Computed values

1. rhombohedral F4HLi5 (R-3m), +4.5% biaxial strain in the (0001) plane: SG4 mean electron mass 0.74 m_e
2. tetragonal CdKNaS4Sn (I-4), +2.25% shear strain between [100] and [001]: r²SCAN mean electron mass 0.32 m_e